Calculated properties

formula & symmetry & system & functional & remark & result \\
\hline
amorphous phase of ZnSnO$_{3}$ & - & reaction Zn-O + NH3 → Zn-NH2 + H-O of one molecule with one Zn-O bond, at one 1.96 Å bond picked for a low product, with the attacked Zn bonded to 4 O, and the leaving O to 3 Zn and 1 Sn at angles of 98°, 109° and 148° to the bond, at the transition state & r²SCAN+rVV10 & a learned potential made the glass; other bonds change too; the attacked bond doesn't fully break & imaginary wavenumber ν̃‡ with the spectator glass atoms fixed 201 1/cm; interatomic distance from the attacked Zn center to the leaving-group O 2.45 Å; distance from the molecule-derived N to the attacked Zn site 1.99 Å; distance between the N of the molecule and the transferred H 1.14 Å; internuclear distance r from the migrating H to the leaving-group O 1.39 Å \\
GeO$_{2}$/Ge(110) & - & O atom (bonded to 2 Ge at 1.73 to 1.79 Å with an angle of 134°; 3.4 Å from the defect's centre; 0.6 Å into the amorphous GeO2 from the interface) at a Ge dangling bond (backed by three Ge) (charge -1; 0.5 Å into the Ge from the interface) in a stack & PBEsol ΔSCF on HSE06 geometries & atoms' shifts narrowly missed their lab check; one small model of the interface & O 1s CLS vs. the same atom with the defect absent -0.35 eV; initial-state term of ΔE$_{B}$(O 1s) relative to the same atom in the defect-free model -0.35 eV; final-state contribution to the O 1s core-level shift relative to the same atom without the defect 0.00 eV \\
gas-phase ion-pair formation e⁻ + WO2(NMe2) → WO2⁻ + NMe2⁺ (rearranged) + e⁻ & - & - & r²SCAN-D4//ωB97X-D3(BJ) & not checked against measurements & thermochemical onset at 0 K 8.15 eV \\
amorphous In-Ga-Zn oxide (In:Ga:Zn = 3:2:1) & - & O atom (bonded to 2 In and 2 Ga; 3.41 Å from the defect) at interstitial H (charge -1; as H on metal; nearest metals Zn at 1.7 Å, Zn at 1.8 Å, Ga at 3.1 Å, Zn at 3.1 Å and Ga at 3.2 Å) & LAK on r²SCAN geometries & such values missed their lab check; a learned potential made the glass; usually not the lowest form at this charge & ¹⁷O quadrupolar coupling constant C_Q 3.32 MHz \\
NH2 adsorbed on Rh(111) precovered with 2.5 Me-amd per nm² & - & 1.57 nm² cell, Me-amd: N,N'-dimethylacetamidinate & optB88-vdW//rev-vdW-DF2 & the same calculation in rev-vdW-DF2 missed its lab check on clean surfaces; the clean surface's cell may differ in width & change in adsorption energy relative to the clean surface (positive = weaker binding) 0.12 eV \\
F-43m phase of ZnTe with Br-for-Te substitution at 6.25% of the Te positions (doping level 1.1×10²¹ cm⁻³) & - & periodic doping, neutral charge state, lattice vectors held at pristine r2SCAN+rVV10 values, SOC off & r²SCAN & the same calculation in HSE06 missed its lab check & theoretical doped-minus-undoped band gap difference using the host-like band edges -0.162 eV \\
Sn atom inserted into amorphous Ta$_{2}$O$_{5}$ & - & q = +2, average of the lowest-energy sites of the cells & r²SCAN & this method missed its lab check; a learned potential made the glass & distance from Sn to its nearest neighbor 2.13 Å \\
TS2 for Ge–Si bond cleavage in Ge(SiH$_{3}$)(OH)$_{2}$-SiH$_{3}$ (SiGe cluster model) by aqueous HF$_{2}$⁻ & - & 6 further explicit waters, etchant at 1 mol/L, associative path; at this point: Ge-Si breaks & ωB97M-V/SMD//B3LYP-D4 & - & Wiberg bond index of the Ge–Si bond to the leaving group 0.12; net atomic charge of the germanium centre from intrinsic atomic orbitals 1.33 e; leaving-silicon IAO charge -0.26 e \\
intermediate of the gas-phase ligand exchange Pt(CH3)2(cod) + SiH(CH3)3 → PtH(CH3)(cod) + Si(CH3)4 & - & singlet, whose only reacting bonds are the old Pt-C and the new Pt-H; cod: 1,5-cyclooctadiene & PBE0-D3(BJ)//ωB97X-D3(BJ) & not checked against measurements & H$_{rel}$ (298 K, separated reactants as zero) 11.1 kJ/mol \\
bare RuO$_{2}$(110) surface & - & ordered monolayer of the phosphonic acid C18H39O3P (R-PO(OH)2 → RPO3H* + H*, R = octadecyl, H* on a surface anion), 2-molecule cell, 5.1 molecules/nm² & BEEF-vdW on rev-vdW-DF2 geometries & not checked against measurements; r2SCAN+rVV10's magnetism here may be an artefact; not every molecule is bonded to the surface; protons moved, so the layer isn't quite the equation's product; without spin, though the layer may be magnetic & ΔE$_{rxn}$ per molecule (vs uncoated surface + gas, negative if favourable) -3.04 eV \\
bare GaN(10-10) & - & band of the Hf-Cl stretch of Cl bonded to Hf (one mode per cell) at the reacting site after the step HfCl4 → HfCl3* + Cl*, 1.0 nm² cell & r²SCAN+rVV10 & the product may have lower forms; less sure, as it couples to atoms that were held & harmonic wavenumber 397 1/cm \\
Ru(10$\bar{1}$0) surface carrying 17.4 adsorbed sulfur atoms per nm², with no termination before adsorption & - & reaction H2S(g) → S(surface) + H2(g), periodic surface cell, 0.92 nm² in area & rev-vdW-DF2//r²SCAN+rVV10 & r2SCAN+rVV10 missed its lab check; a rebuilt layer, which a real surface needn't reach; r2SCAN+rVV10's magnetism here may be an artefact & mean ΔE$_{rxn}$ from zero up to this coverage -1.22 eV \\
α-Ga2O3 (R-3c) with Ta on 6.25% of the Ga sites (2.6×10²¹ cm⁻³) & - & periodic array of neutral dopants, at the undoped r2SCAN lattice, no spin-orbit coupling & LAK on r²SCAN geometries & not checked against measurements; dopant states pin the Fermi level, so the carrier count is an estimate & Fermi energy referenced to the CBM (RBA, dopant-free host, same electron density) 0.760 eV; Fermi-level density of states N(E$_{F}$) for the same number of electrons in rigid host bands 1.2e+21 per eV per cm³ \\
CoCp(CO)2 adsorbed on aminated monoclinic HfO2(001), with 3.8 bridging NH2 and 3.8 bridging OH per nm² & - & coverage 0.95 per nm², reacted: CoC7H7NO2 (with NH2 from the surface, on Hf) & HSE06-D3//r²SCAN+rVV10 & not checked against measurements; the surface is metastable, as it has a lower form; other products may be lower & reactive adsorption energy relative to the gas-phase molecule (negative = exothermic) -0.82 eV \\
Si-H bond oxidation by H$_{2}$SO$_{5}$ in aqueous solution (Si cluster model SiH$_{2}$(SiH$_{3}$)-H) & - & 3 additional explicit water molecules, 1 M preassociated etchant, single-step oxidation & ωB97M-V/SMD//B3LYP-D4 & this method missed its lab check; B3LYP-D4 and ωB97M-V disagree, so the saddle may be misplaced; probably too high, as this functional overestimates saddles with a long O-O bond & overall free-energy barrier ΔG‡ (25 °C, largest climb from the reactants or any earlier minimum) 143.1 kJ/mol; log10 of the per-bond transition state theory rate in s⁻¹ at 25 °C with 1 M preformed etchant complex -12.3 \\
amorphous In-Ga-Zn oxide (In:Ga:Zn = 3:1:2) & - & Zn atom (bonded to 3 O and 1 H; to 4 O without the defect; 1.88 Å from the defect) at an O vacancy holding two H (charge +2; as one H on metal and a hydroxyl; the missing O was bonded to 1 In and 2 Zn; nearest metals Zn at 1.9 Å, Zn at 2.0 Å, In at 2.1 Å, In at 3.3 Å and Ga at 3.4 Å) & HSE06 on r²SCAN geometries & such values missed their lab check; a learned potential made the glass & ⁶⁷Zn quadrupole coupling C_Q (eQV_zz/h) 18.9 MHz \\
hexagonal La$_{2}$O$_{3}$ & No. 164 & substitutional nitrogen on the oxygen site, net magnetization 0 μB (q = +1), 1 μB (q = 0), metastable geometry for q = +1 & HISS & one charge is never the lowest (negative U); a lower electronic state was found & total mass-weighted distortion ΔQ (+1/0) 2.95 amu^½ Å; largest atomic displacement between the +1 and 0 charge states 0.11 Å \\
Ni(PF$_{3}$)$_{4}$* ⟶ Ni(PF$_{3}$)$_{3}$* + PF$_{3}$* on Al/Ni-terminated NiAl(110) with a prior PF$_{3}$ areal density of 1.8 per nm² & - & slab area 1.64 × 10⁻¹⁴ cm² per cell & r²SCAN+rVV10//rev-vdW-DF2 & the same calculation in rev-vdW-DF2 missed its lab check on clean surfaces' barriers & reaction barrier measured from the adsorbed reactant 1.56 eV; E$_{a}$,app (from the gas-phase reactant) 0.89 eV; transition-state energy relative to that on the clean surface, both referenced to the gas phase -0.11 eV \\
gaseous SiCpF2 & - & name: (cyclopentadienyl)difluorosilicon & binary-encounter-Bethe (BEB) theory on G0W0 levels//ωB97X-D3(BJ) & not checked against measurements & k$_{iz}$ (Maxwellian, T$_{e}$ = 2 eV) 4.5e-16 m³/s; k$_{iz}$ (Maxwellian, T$_{e}$ = 3 eV) 3.3e-15 m³/s; k$_{iz}$ (Maxwellian, T$_{e}$ = 5 eV) 2.1e-14 m³/s; k$_{iz}$ (Maxwellian, T$_{e}$ = 10 eV) 1.1e-13 m³/s \\
HfC & Fm-3m & Mo on Hf's site, rich limits set by the pure elements or spontaneous vacancies, ignoring other compounds & r²SCAN & not checked against measurements & Mo impurity formation energy in the Hf-rich limit, referenced to bulk Mo 1.46 eV; Mo impurity formation energy in the C-rich limit, referenced to bulk Mo 0.01 eV \\
reaction CuCl* → Cu* + Cl* on Al/Cu-terminated θ-CuAl2(101) & - & - & harmonic transition-state theory on r²SCAN+rVV10//rev-vdW-DF2 & the same calculation in rev-vdW-DF2 missed its lab check on barriers; it probably has a faster way to split & 200 °C forward rate constant, log10(k/s⁻¹) 11.8; 300 °C forward rate constant, log10(k/s⁻¹) 11.9; 400 °C forward rate constant, log10(k/s⁻¹) 12.0; log10 of the backward rate constant in site⁻¹ s⁻¹ at 300 °C and unit coverages 10.2; log₁₀ of the surface reaction probability per collision from the gas phase at 300 °C 0.0 \\
AlCo & No. 221 & cleavage fracture on (110) planes, cleaved between atomic layers 1.99 Å apart, each surface terminated by both Co and Al & RPBE on rescaled r²SCAN geometries & not checked against measurements; alternating moments, which are left out, would lower it & ideal work of separation W$_{sep}$ to create two unrelaxed surfaces 4.09 J m⁻²; rigid-block cohesive strength estimated at the separation of maximum traction in r2SCAN 30.7 GPa \\
CuAu-ordered AlAs$_{2}$Ga & No. 115 & cobalt interstitial defect, ordered alloy & G₀W₀@r²SCAN + r²SCAN relaxation energies & a lower state may be missing; less sure for a partly filled d or f shell; a charge may not be stable; not converged with the cell's size; not checked against measurements & (0/-1) thermodynamic transition level above the valence band edge 1.83 eV \\
substitutional H at a site 4.6 Å below the Nb(110) surface & - & H relaxed to one side of the vacancy, including the energy of vacancy formation & BEEF-vdW on rescaled rev-vdW-DF2 geometries & the same calculation in rev-vdW-DF2 missed its lab check on pure metals & substitutional formation energy of H on the Nb site relative to ½ H$_{2}$(g) and bulk Nb 2.24 eV \\
amorphous Al$_{2}$O$_{3}$ with a surface OH density of 7.2 nm⁻² & - & band of the O-H stretch of hydrogen-bonded OH bonded to two Al (the lower in wavenumber of 2 such; one mode per cell) at the reacting site after the step O-H* + HfCl4 → O-HfCl3* + HCl, computational cell 1.1 nm² in area & r²SCAN+rVV10 & such values missed their lab check in r2SCAN+rVV10; one small patch, and a learned potential made the glass; other bonds also changed, which the equation doesn't show; the product may have lower forms & harmonic wavenumber 2997 1/cm; harmonic frequency with H replaced by D 2185 1/cm \\
amorphous Ga-Zn-O with Ga:Zn = 5:1 & - & Zn atom (bonded to 5 O; 3.69 Å from the defect) at interstitial H (charge -1; as H on metal; nearest metals Zn at 1.6 Å, Ga at 1.7 Å, Ga at 3.0 Å, Ga at 3.1 Å and Ga at 3.6 Å) & r²SCAN & not checked against measurements; a learned potential made the glass; usually not the lowest form at this charge; without the cell's charged background, about 0.2 eV higher per unit of positive charge; with the core hole its sign may differ & initial-state contribution to the Zn 1s binding energy shift from the average over Zn atoms in the defect-free film -0.09 eV; initial-state zinc 1s core-electron binding energy minus that of the same atom without the defect -0.08 eV \\
Ir(111), with a quarter layer of O in fcc hollows (2×2) & - & band of the skeletal bend at CH bonded to two C and Ir (mixed with the skeletal bend at Ir bonded to two C and 9 Ir; bend of CH bonded to two C and Ir; the highest in wavenumber of 4 such; 2 modes per cell) at the reacting site after the step RuCp2 → Ru(C5H5)* + C5H5*, computational cell 1.0 nm² in area & PBEsol & not checked against measurements; the product may have lower forms & infrared intensity I$_{⊥}$ (per cell, field perpendicular to the surface plane) 0.4 km/mol \\
α-AlF3(01-12) at its fivefold site & - & ligand transfer F* + HCl → Cl* + HF, which hands Cl to a top Al atom (originally bonded to 5 F), 1.92 nm² cell & r²SCAN+rVV10 & this method missed its lab check on barriers; no saddle was found; the ligand ends on another atom & activation energy from the adsorbed state 1.47 eV \\
amorphous SiO$_{2}$ with surface densities of 2.1 OSi(CH3)3 and 2.1 OH per nm² & - & C atom (in C5H9N2, which has no bond to the surface; bonded to 3 H and N; C-N 1.45 Å) of reacted 1,3-dimethylimidazol-2-ylidene (turned into C5H9N2 (with H from the slab, with no bond to the surface)), at a coverage of 0.69/nm² & PBEsol ΔSCF on r²SCAN+rVV10 geometries & its lab check passed, but had no case like this; one small patch, and a learned potential made the glass; the surface is metastable, as it has a lower form; other products may be lower & C 1s core-level binding energy (CLBE, from the surface's pre-adsorption vacuum level, aligned to one measured peak) 292.22 eV \\
C$_{2}$SiTi$_{3}$ & No. 194 & substitutional zinc on the silicon site & optB86b-vdW on r²SCAN geometries & not checked against measurements & dissolution energy of Zn with elemental bulk Zn and Si as reference states 0.75 eV \\
bare AlN(10-10) & - & ordered monolayer of the carboxylic acid C7H6O2 (R-COOH → RCOO* + H*, R = phenyl, H* on a surface anion), 3.24 molecules per nm², 1 per cell & r²SCAN+rVV10 on rev-vdW-DF2 geometries & not checked against measurements & ΔE$_{rxn}$ per molecule (vs uncoated surface + gas, negative if favourable) -5.15 eV \\
cubic Y2O3 & Ia-3 & Cl on O's site, net spin 0 μB at charge +1 and 1 μB at charge 0 & DD-r²SCAN & the host also self-traps holes; such values missed their lab check & PL FWHM (0 K, hole capture, initial charge 0) 0.57 eV \\